Calculated properties

| formula | symmetry | functional | remark | result |
|---|---|---|---|---|
| TaIr3(110) [Pm-3m]/W(110) [Im-3m] junction | - | r2SCAN+rVV10 | - | work of separation 5.91 J/m2; shortest distance across the interface 2.51 angstrom; contact potential difference -0.415 eV |
| Co2FeAl(111) [Fm-3m]/Ag3PSe4(010) [Pmn2_1] junction | - | r2SCAN+rVV10 | - | shortest distance across the interface 2.12 angstrom; interface dipole (ID) -1.25 eV |
| Th2N2Te(103) [I4/mmm]/BaSnO3(110) [Pm-3m] heterostructure | - | r2SCAN+rVV10 with HSE06 band edges | - | VBO (Th2N2Te − BaSnO3) 2.88 eV; CBO (Th2N2Te − BaSnO3) 2.34 eV |
| R-3m RbHoSe2(10-14) on Fm-3m BaF2(110), fit 2 | - | r2SCAN+rVV10 with HSE06 band edges | 4f levels left out | VBO (RbHoSe2 − BaF2) 5.11 eV; CBO (RbHoSe2 − BaF2) -1.16 eV |
| Ca4Sb2O(001) [I4/mmm]/RbBr(100) [Fm-3m] junction | - | r2SCAN+rVV10 | - | work of separation 0.599 J/m2; shortest distance across the interface 3.04 angstrom; interface dipole (ID) 1.55 eV |
| ZnF2(101) [P4_2/mnm]/Mg3Sb2(10-11) [P-3m1] junction | - | r2SCAN+rVV10 | - | work of separation 0.966 J/m2; shortest distance across the interface 1.96 angstrom; interface dipole (ID) 1.20 eV |
| LaSr2Si4 | Immm | DFT-r2SCAN | - | shear modulus μ 42 GPa; E 101 GPa |
| 1L-MoSe2/1L-ZrSeS | - | r2SCAN+rVV10 with HSE06 band edges | - | CBO (MoSe2 − ZrSeS) 1.02 eV |
| BaMg2As2(0001) [P-3m1]/LaInO3(110) [Pnma] junction | - | r2SCAN+rVV10 | - | work of separation 1.46 J/m2; shortest distance across the interface 1.93 angstrom; interface dipole (ID) -0.581 eV |
| 1L-InOCl/1L-BiClTe | - | r2SCAN+rVV10 with HSE06 band edges | this method failed a lab check: barrier for holes | VBO (BiClTe − InOCl) 2.73 eV |
| Ag(111) [Fm-3m]/CaPtF6(01-12) [R-3] | - | r2SCAN+rVV10 with HSE06 band edges | this method failed a lab check: a barrier's change between two metals on one substrate | n-type Schottky barrier 3.17 eV; p-type Schottky barrier 1.48 eV |
| Pnma Sb2Se3(100) on P4mm PbTiO3(100) | - | r2SCAN+rVV10 | - | work of separation 0.407 J/m2; shortest distance across the interface 2.67 angstrom; interface dipole (ID) -0.404 eV |